Calculated properties

| Formula | Space group | System | Method | CO adsorption energy (HSE06+D4) [eV] |
|---|---|---|---|---|
| NdCsS<sub>2</sub> | P6<sub>3</sub>/mmc, No. 194 | (0001) surface plane | the study of adsorption in HSE06+D4 (starting from r2SCAN+rVV10's structures) | -0.39 |
| Ga<sub>4</sub>GeSb<sub>2</sub>Se | I-4, No. 82 | (110) surface plane, slab: large | the study of adsorption in HSE06+D4 (starting from r2SCAN+rVV10's structures) | -0.47 |
| GeS<sub>2</sub> | I-42d, No. 122 | (110) surface plane | the study of adsorption in HSE06+D4 (starting from r2SCAN's structures) | -0.26 |
| ScGeSe | P4/nmm, No. 129 | (001) surface plane | the study of adsorption in HSE06+D4 (starting from r2SCAN+rVV10's structures) | -0.61 |
| CsSbI4 | C2/c | (010) surface | the study of adsorption in HSE06+D4 (starting from r2SCAN+rVV10's structures) | -0.22 |
| TcAg<sub>6</sub>F<sub>12</sub> | R-3, No. 148 | (0001) surface plane | the study of adsorption in HSE06+D4 (starting from r2SCAN's structures) | -0.65 |
| Sr2SnSe3F2 | Pnma | (011) surface | the study of adsorption in HSE06+D4 (starting from r2SCAN's structures) | -0.35 |
| NbTiPmO<sub>6</sub> | P312, No. 149 | (2-1-12) surface plane, slab: large | the study of adsorption in HSE06+D4 (starting from r2SCAN's structures) | -0.60 |
| Cs<sub>3</sub>SbI | C2/m, No. 12 | (110) surface plane, slab: large | the study of adsorption in HSE06+D4 (starting from r2SCAN+rVV10's structures) | -0.43 |
| ZnAg<sub>2</sub>SiTeS<sub>3</sub> | Cm, No. 8 | (010) surface plane | the study of adsorption in HSE06+D4 (starting from r2SCAN's structures) | -0.52 |
| InYTe<sub>3</sub> | Cmc2<sub>1</sub>, No. 36 | (010) surface plane, slab: large | the study of adsorption in HSE06+D4 (starting from r2SCAN+rVV10's structures) | -0.13 |
| Cs<sub>2</sub>P<sub>3</sub> | Fmmm, No. 69 | (111) surface plane | the study of adsorption in HSE06+D4 (starting from r2SCAN+rVV10's structures) | -0.24 |
| BeCu<sub>2</sub>GeTe<sub>4</sub> | I-4, No. 82 | (100) surface plane | the study of adsorption in HSE06+D4 (starting from r2SCAN's structures) | -1.00 |
| SnTiO<sub>4</sub> | P-42<sub>1</sub>m, No. 113 | (110) surface plane, slab: large | the study of adsorption in HSE06+D4 (starting from r2SCAN's structures) | -0.62 |
| Ir<sub>2</sub>NaSi<sub>2</sub> | I4/mmm, No. 139 | (100) surface plane | the study of adsorption in HSE06+D4 (starting from r2SCAN's structures) | -2.555 |
| Ru<sub>3</sub>Nb<sub>2</sub>Ge<sub>2</sub> | R3m, No. 160 | (11-20) surface plane | the study of adsorption in HSE06+D4 (starting from r2SCAN's structures) | -2.85 |